Computed values

Compound, Space group, Functional, Result
Cu2HgSnTeS3, "Cm, no. 8", r2SCAN, ε2^inter(0.5 eV) 3.8; ε2^inter(0.75 eV) 4.0; ε2^inter(1 eV) 4.5; ε2^inter(1.25 eV) 5.4; ε2^inter(1.5 eV) 7.4; ε2^inter(2 eV) 5.9
CaRu2Sb2, "I4/mmm, no. 139", r2SCAN, avg. Bader charge (Ca) 1.46 e; avg. Bader charge (Ru) -0.59 e; avg. Bader charge (Sb) -0.14 e